Computed values

| crystal | case | functional | remark | result |
|---|---|---|---|---|
| amorphous In-Zn-O with In:Zn = 1:3 | Zn atom (bonded to 5 O; 3.77 Å from the defect) at an O vacancy (charge 0; the missing O was bonded to 2 In and 2 Zn; nearest metals Zn at 1.6 Å, Zn at 1.8 Å, In at 1.9 Å, In at 2.8 Å and Zn at 2.9 Å) | HSE06 on r²SCAN geometries | such values missed their lab check; a learned potential made the glass | C_Q (e²qQ/h) of ⁶⁷Zn 15.2 MHz |
| a-InGaZnO (In:Ga:Zn = 1:1:2) | Zn atom (bonded to 4 O; 3.26 Å from the defect) at an O vacancy holding one H (charge +1; as H on metal; the missing O was bonded to 1 In, 1 Ga and 1 Zn; nearest metals Ga at 1.6 Å, In at 2.1 Å, Zn at 2.4 Å, Zn at 3.2 Å and Zn at 3.3 Å) | LAK on r²SCAN geometries | such values missed their lab check; a learned potential made the glass | C_Q (e²qQ/h) of ⁶⁷Zn -15.4 MHz |
| amorphous In-Zn oxide (In:Zn = 5:1) | Zn atom (bonded to 4 O; 3.15 Å from the defect) at an O vacancy holding one H (charge +1; as H on metal; the missing O was bonded to 4 In and 1 Zn; nearest metals Zn at 1.9 Å, In at 2.4 Å, In at 2.6 Å, In at 2.8 Å and In at 2.8 Å) | r²SCAN | such values missed their lab check; a learned potential made the glass | C_Q (e²qQ/h) of ⁶⁷Zn -21.8 MHz; asymmetry parameter η of the electric field gradient tensor 0.77 |
| amorphous In-Ga-Zn oxide (In:Ga:Zn = 5:1:6) | Zn atom (bonded to 4 O and 1 H; to 4 O without the defect; 1.91 Å from the defect) at interstitial H (charge -1; as H on metal; nearest metals In at 1.9 Å, Zn at 1.9 Å, Zn at 3.0 Å, In at 3.1 Å and In at 3.3 Å) | HSE06 on r²SCAN geometries | such values missed their lab check; a learned potential made the glass; usually not the lowest form at this charge | C_Q (e²qQ/h) of ⁶⁷Zn -18.0 MHz |
| amorphous InGaZnO4 (cooled at 270 K/ps) | Zn atom (bonded to 4 O at 1.89 to 2.11 Å) (the highest in coupling of 3 such), defect-free, quenched sample 8 | HSE06 on r²SCAN geometries | such values missed their lab check; a learned potential made the glass | C_Q (e²qQ/h) of ⁶⁷Zn 32.9 MHz |
| amorphous Ga-Zn-O with Ga:Zn = 1:2 | Zn atom (bonded to 3 O; to 4 O without the defect; 2.49 Å from the defect) at an O vacancy (charge +2; the missing O was bonded to 1 Ga and 2 Zn; nearest metals Zn at 2.5 Å, Zn at 2.5 Å, Ga at 2.9 Å, Ga at 3.1 Å and Ga at 3.4 Å) | LAK on r²SCAN geometries | such values missed their lab check; a learned potential made the glass; includes a lasting rearrangement of the glass | C_Q (e²qQ/h) of ⁶⁷Zn 43.7 MHz |
| a-InGaZnO (In:Ga:Zn = 2:2:1) | Zn atom (bonded to 4 O; 2.60 Å from the defect) at interstitial H (charge +1; as a hydroxyl; nearest metals Ga at 2.4 Å, In at 2.5 Å, Ga at 2.5 Å, Zn at 2.6 Å and Ga at 2.9 Å) | HSE06 on r²SCAN geometries | such values missed their lab check; a learned potential made the glass | C_Q (e²qQ/h) of ⁶⁷Zn 15.0 MHz |
| amorphous In-Zn-O with In:Zn = 1:1 | Zn atom (bonded to 4 O; 3.42 Å from the defect) at interstitial H (charge +1; as a hydroxyl; nearest metals Zn at 2.5 Å, Zn at 2.5 Å, In at 2.8 Å, In at 2.9 Å and In at 3.1 Å) | r²SCAN | such values missed their lab check; a learned potential made the glass | C_Q (e²qQ/h) of ⁶⁷Zn -16.1 MHz; asymmetry parameter η of the electric field gradient tensor 0.56 |
| amorphous In-Ga-Zn oxide (In:Ga:Zn = 4:1:1) | Zn atom (bonded to 5 O; 2.33 Å from the defect) at interstitial H (charge +1; as a hydroxyl; nearest metals Zn at 2.3 Å, In at 2.6 Å, Ga at 2.7 Å, In at 2.7 Å and In at 2.9 Å) | r²SCAN | such values missed their lab check; a learned potential made the glass; includes a lasting rearrangement of the glass | C_Q (e²qQ/h) of ⁶⁷Zn 9.1 MHz; asymmetry parameter η of the electric field gradient tensor 0.81 |
| a-InGaZnO (In:Ga:Zn = 2:1:2) | Zn atom (bonded to 4 O at 1.91 to 2.01 Å), undefected host, quenched structure no. 2 | HSE06 on r²SCAN geometries | such values missed their lab check; a learned potential made the glass | C_Q (e²qQ/h) of ⁶⁷Zn 22.1 MHz |
| a-InGaZnO (In:Ga:Zn = 2:1:1) | Zn atom (bonded to 4 O; 3.42 Å from the defect) at interstitial H (charge +1; as a hydroxyl; nearest metals Ga at 2.5 Å, Zn at 2.6 Å, In at 2.7 Å, Zn at 2.8 Å and In at 3.0 Å) | HSE06 on r²SCAN geometries | such values missed their lab check; a learned potential made the glass; includes a lasting rearrangement of the glass; the sign means little, as η is near 1 | C_Q (e²qQ/h) of ⁶⁷Zn -27.6 MHz |
| amorphous Ga-Zn-O with Ga:Zn = 1:5 | Zn atom (bonded to 4 O at 1.93 to 2.06 Å) (the lower in coupling of 2 such), undefected host, quenched structure no. 1 | r²SCAN | such values missed their lab check; a learned potential made the glass | C_Q (e²qQ/h) of ⁶⁷Zn -14.9 MHz; asymmetry parameter η of the electric field gradient tensor 0.40 |